Computed values

r²SCAN run on Yb-doped polar orthorhombic Hf₀.₅Zr₀.₅O₂ (Pca2₁) with Yb on 18.8% of cation sites and charge-compensating vacancies on 4.69% of O sites, no applied stress, random alloy modelled by one Hf₁₃Zr₁₃Yb₆O₆₁ SQS, single-domain, axis convention: 1 the longest axis, 3 parallel to P on the fluorite-referenced branch (remark: not checked against measurements; the polar phase is strongly distorted) finished: piezo coefficient d33 = -0.5 pm/V, piezo coefficient d31 = 0.7 pm/V, piezo coefficient d32 = -1.7 pm/V, piezo coefficient d15 = 3.1 pm/V, piezo coefficient d24 = 10.7 pm/V, d33,f (clamped film, along c) = -0.93 pm/V
LDA run on wurtzite AlN with 25% Yb on the cation sublattice, zero pressure, one Al₃₆Yb₁₂N₄₈ SQS, single-domain state (remark: the same calculation in r2SCAN+rVV10 missed its lab check) finished: piezo coefficient d33 = 15.3 pm/V, piezo coefficient d31 = -6.2 pm/V, piezo coefficient d15 = -4.0 pm/V, d33,f (clamped film, along c) = 8.81 pm/V